Computed values

According to GGA-PBEsol, the CdSn4Te5 (1 0 0) surface (I4/m) (thickness t = 4.9 Å) has a vacuum work function of 4.24 eV.

According to optB88-vdW, a (10-11) film of Au3SnBi3 (about 14 Å thick (on the ordered crystal's own axes), with Pb for the outermost Bi) has a vacuum work function of 3.84 eV.

At the vdW-DF level, the CaNi2In2 (1 0 0) surface (I4/mmm) (thickness t = 4.3 Å) shows a vacuum work function of 3.16 eV.

According to r²SCAN, the La2Zn3Al6 (10-10) surface (P-62m) (thickness t = 13.4 Å) has a vacuum work function of 3.69 eV.

At the GGA-PBEsol level, the Ta3W (0001) surface (R-3m) (thickness t = 4.7 Å) shows a vacuum work function of 3.75 eV.

According to vdW-DF2, the Zr2Ni4InGa (10-10) surface (P-3m1) (thickness t = 7.2 Å) has a vacuum work function of 4.23 eV.

At the GGA-PBEsol level, the (010) surface of YPdGa2 (Cmcm) (10.0 Å film) shows a vacuum work function of 3.39 eV.

According to GGA-PBEsol, the (110) surface of Hf2MoPd (Fm-3m) (6.9 Å film) has a vacuum work function of 4.38 eV.

According to rev-vdW-DF2, a 2D form of IrNiSe4 (C2/m) (3-layer-thick film) has a vacuum work function of 5.48 eV.

According to r²SCAN, the BaGa2Ge2 (10-11) surface (P-3m1) (thickness t = 10.0 Å) (remark: doubtful) has a vacuum work function of 3.30 eV.

At the mBEEF level, the (100) surface of TiTa2NbC4 (I-4m2) (11.0 Å film) shows a vacuum work function of 3.65 eV.

According to r²SCAN, the Ti6Ni2N (1 0 0) surface (C2/m) (thickness t = 15.1 Å) has a vacuum work function of 4.57 eV.

At the r²SCAN level, the (10-10) surface of Ir2B3 (P63/mmc) (5.4 Å film) (remark: doubtful) shows a vacuum work function of 5.23 eV.

According to HSE, the Sr2Pd2Ga (1 0 0) surface (Fdd2) (thickness t = 10.1 Å) has a vacuum work function of 2.88 eV.

At the LDA level, the (100) surface of LaRuAsO (P4/nmm) (8.2 Å film) shows a vacuum work function of 3.94 eV.

At the r2SCAN+D3(BJ) level, the (110) surface of ScZrRuAg (P4mm) (4.5 Å film) shows a vacuum work function of 3.66 eV.

At the r²SCAN level, the Sc2CuS (1 1 0) surface (Cmcm) (thickness t = 10.5 Å) shows a vacuum work function of 2.96 eV.

At the r2SCAN+SOC level, the LaYBC2 (1 0 0) surface (I4mm) (thickness t = 11.2 Å) (remark: doubtful: the cells may differ in a second way, such as a distortion that only some of them made, so their differences needn't come from the stated change) shows a vacuum work function of 3.61 eV.

According to HSE, the point defect Se_{S} in a sheet of CoTeS (1 in every 12 substituted) (remark: doubtful) has a vacuum work function of 4.75 eV.

At the r2SCAN+rVV10 level, the point defect Br_{S} (next to 1 Hf and 2 Zr) in a sheet of HfZrTaS6 (1 in every 18 substituted) (remark: doubtful: the cells may differ in a second way, such as a distortion that only some of them made, so their differences needn't come from the stated change) shows a vacuum work function of 5.12 eV.

According to r²SCAN, the RhPt2Ga2 (10-10) surface (P-3m1) (thickness t = 10.7 Å) has a vacuum work function of 4.68 eV.

According to GGA-PBEsol, the VMo5 (1 0 0) surface (Cmmm) (thickness t = 4.4 Å) has a vacuum work function of 4.52 eV.

According to r²SCAN, the Ta3Mo (1 0 0) surface (Pmma) (thickness t = 11.5 Å) has a vacuum work function of 4.79 eV.

According to N12, the Cs2IrCl4Br2 (1 0 0) surface (I4/mmm) (thickness t = 7.4 Å) has a vacuum work function of 5.83 eV.